DFT results

| Compound | System | Method | Remark | Shortest Ti-Ti bond distance [Å] | Maximum Ti–Ti bond length [Å] | Shortest surface–adsorbate Ti–N distance [Å] | Longest Ti–N bond length to the adsorbate [Å] |
|---|---|---|---|---|---|---|---|
| bare Ti(0001) | surface Ti atom (bonded to 9 Ti, and to 2 N of the adsorbate; 0.2 Å above the adsorbate-free surface's top heavy atom) beside the adsorbed product of the step N2H4 → NHNH2* + H* (N2H4 dissociates at a bond to H), coverage 0.84 per nm² | r2SCAN+rVV10 | the product may have lower forms | 2.85 | 3.01 | 2.17 | 2.52 |